Calculated properties

compound  space group  functional  result
BaCuO2Br  Cmcm  DFT-r2SCAN  m_e* along c 1.0 m₀; a-axis electron effective mass 2.6 m₀
CrCoB3  Cmcm  DFT-r2SCAN  electric field gradient V_zz at Cr -0.72 ×10²¹ V/m²; electric field gradient asymmetry η at the chromium nucleus 0.12; magnitude of C_Q(Cr) 2.62 MHz; max. NQR freq. (Cr) 1.31 MHz; electric field gradient V_zz at Co 1.29 ×10²¹ V/m²; electric field gradient asymmetry η at the cobalt nucleus 0.64
C13H19NO3  P-1  r2SCAN+rVV10  number of electrons in occupied 2p states per C atom 2.8; mean energy of the filled carbon 2p states measured from the valence band edge -4.98 eV; number of electrons in occupied 1s states per H atom 0.7; mean energy of the filled hydrogen 1s states measured from the valence band edge -5.50 eV; number of electrons in occupied 2p states per O atom 4.7; mean energy of the filled oxygen 2p states measured from the valence band edge -4.62 eV
K3IrF7  Cm  DFT-r2SCAN  net spin moment 0.1 μB/atom
Sc2InN  R-3m  DFT-r2SCAN  Drude plasma frequency 4.42 eV; root mean square (RMS) electron velocity on the Fermi surface 4.98 ×10⁵ m/s; ρλ 13.3 ×10⁻¹⁶ Ω m²; ħω_p,min 2.83 eV; maximum plasma frequency 5.03 eV; ρλ product along the best axis 10.5 ×10⁻¹⁶ Ω m²
TlPaS3  R-3  r2SCAN+rVV10  basal-plane hole effective mass 0.71 m₀; hole effective mass along the c axis 1.3 m₀
Sc6As5S  C2/m  DFT-r2SCAN  electric field gradient V_zz at S 0.05 ×10²¹ V/m²; electric field gradient asymmetry η at the sulfur nucleus 0.82; magnitude of C_Q(S) 0.088 MHz; max. NQR freq. (S) 0.049 MHz
Mg2Zr2Zn  I4/mmm  DFT-r2SCAN  unscreened intraband plasma energy 3.54 eV; lowest bare plasma energy over all polarisations 1.78 eV; lowest-energy plasmon 14.20 eV; localised surface plasmon Q factor (−ε_1/ε_2) for 633 nm light 0.13; opaque-surface solar absorptance α_sol 40 %; fraction of daylight transmitted by a 10-nm-thick film 24 %
Mg2Pt3In  Cmmm  DFT-r2SCAN  Drude plasma frequency 6.41 eV; root mean square (RMS) electron velocity on the Fermi surface 11.5 ×10⁵ m/s; ρλ 14.3 ×10⁻¹⁶ Ω m²; ħω_p,min 4.94 eV; maximum plasma frequency 8.16 eV; ρλ product along the best axis 8.89 ×10⁻¹⁶ Ω m²
ZnBe2Te3  Cc  r2SCAN shifted to the HSE06 gap+SOC  refractive index at 589 nm at 17° to the c axis 2.83; n (E ∥ b, λ = 589 nm) 2.85; refractive index at 589 nm in a direction 36° from the a axis 2.86
MgCd7O8  P3m1  DFT-r2SCAN  effective mass of electrons 0.14 m₀
Cr3TeI7  P3m1  r2SCAN+U+rVV10  volume per atom 33 Å^3/atom
TlNiSO4  P2_1/m  r2SCAN+U  effective mass of electrons 0.70 m₀
K3PrTm2Se6  C2/m  r2SCAN+rVV10  formation energy from the elements -2.0 eV/atom
Mg4AlB10  P6/mmm  DFT-r2SCAN  volume per atom 9 Å^3/atom
Pu2N2Te  I4/mmm  DFT-r2SCAN  volume-specific absorption cross-section σ_abs/V of a small sphere in H₂O (400–700 nm) 13 μm²/μm³; volume-specific absorption cross-section σ_abs/V of a small sphere in H₂O (700–1350 nm) 6.2 μm²/μm³
Y4Pd12Si  Im-3m  DFT-r2SCAN  ε_2^inter(3 eV) 14; ε_2^inter(5 eV) 7.4
Ba6Bi4O  P4/mnc  r2SCAN+rVV10  effective mass of electrons 0.55 m₀
MnNiZn2  I4/mmm  DFT-r2SCAN  site-projected magnetic moment of Mn 3.71 Bohr magnetons; site-projected magnetic moment of Ni 0.38 Bohr magnetons; site-projected magnetic moment of Zn -0.04 Bohr magnetons
CsPaB2O6  Pmn21  r2SCAN shifted to the HSE06 gap+SOC  refractive index n_a at 589 nm 1.68; n (E ∥ b, λ = 589 nm) 1.70; refractive index n_c at 589 nm 1.71
SrFeCmO4  I4mm  r2SCAN+U  total moment μ_tot 0.00 μB per formula unit
CsAu2AsS4  I222  r2SCAN+rVV10  effective mass of electrons 1.50 m₀
Fr3Ce(PO4)2  P-3m1  DFT-HSE06  theoretical min. direct gap 4.13 eV
La3Al5O12 garnet  -  DFT-r2SCAN  number of electrons in occupied 2p states per O atom 5.0; mean energy of the filled oxygen 2p states measured from the valence band edge -2.03 eV